Formula & Symmetry & System & Functional & Remark & Result \\
\hline
AlPt$_{3}$ & P4/mbm & Pt-site Zn (Zn$_{\mathrm{Pt}}$) (site 1 of 3), 8.33% Zn-doped & revTPSS & - & electronic density of states near the Fermi level (within about 0.4 eV) 0.369 states/eV per atom \\
AlCuNiRh & Pmm2 & - & MACE-MPA-0 (machine-learned potential) & without LO-TO splitting & highest optical phonon frequency at Γ 294 cm⁻¹ \\
Hf3ZrS5Se3 & Cm & neutral Se vacancy (site 1 of 3), 24-atom cell & PBE+D3(BJ) & - & mean outward relaxation of the nearest neighbours around the defect 0.036 Å; displacement d$_{max}$ of the most displaced host atom 0.060 Å \\
O$_{3}$PbTi & Cmm2 & O-site N (N$_{\mathrm{O}}$) (2-fold site), biaxial ε$_{∥}$ = -2.4% on (110), doping level 1/24 & HSE06 & - & calculated energy gap between occupied and unoccupied states 1.349 eV; total magnetic moment per cell 1 μB; largest on-site spin moment 0.589 μB \\
AsCo$_{3}$Mn$_{3}$PSb & P-6 & - & LDA & doubtful: it includes the strain energy of another functional's geometry & heat of formation -0.21 eV per atom \\
Ga5Al2Sb7 & Imm2 & - & r2SCAN & - & length of lattice vector a 4.352 Å; b lattice parameter 30.41 Å; cell parameter along the c axis 6.141 Å \\
BiNaS$_{2}$(11-20) surface & R-3m & 8.1-Å-thick slab & PBEsol & doubtful: it includes the strain energy of another functional's geometry & E$_{surf}$ 0.44 J m-2 \\
antifluorite Na$_{2}$Te(111) surface & - & 12.3-Å-thick slab & LDA & - & ionization energy 4.32 eV \\
HfTiMo2Si4 & C2/m & - & PET-OMAD-S (machine-learned potential) & - & mean atomic volume 15.1 Å3/atom \\
fcc Zr(111) surface & - & 5.1-Å-thick slab & PBEsol & - & ⟨d$_{NN}$⟩ 2.955 Å; height difference between the highest and lowest nuclei in the film 2.326 Å; minimum distance between any two atoms 2.955 Å \\
BrFe$_{2}$P & P4mm & - & PBE+D3(BJ) & - & heat of formation -0.06 eV per atom \\
ordered Cr$_{6}$Cd$_{0.5}$Hg$_{0.5}$Ge & Fm-3 & - & PET-OMat-S (machine-learned potential) & - & K$_{0}$ 190 GPa \\